First-principles data

[r²SCAN+rVV10] Pd(111)/rock salt-type MgO(110) interface: interfacial spacing d = 2.18 Å
[r²SCAN+rVV10 with HSE06 band edges] Fd-3m HfMo2(100) on I4/mmm Ca4Sb2O(001) (remark: this method failed a lab check: a barrier's change between two metals on one substrate): Schottky barrier height for electrons = 0.45 eV, Schottky barrier height for holes = 0.92 eV
[r²SCAN with HSE06 band edges] PtTe/AlGaN2(000-1) Schottky junction (remark: this method failed its lab check): Schottky barrier height for electrons = 2.60 eV, Schottky barrier height for holes = 1.59 eV
[r²SCAN+rVV10 with HSE06 band edges] 1L-GeH/1L-Mo0.75W0.25Te2: CBO (GeH − Mo0.75W0.25Te2) = 0.501 eV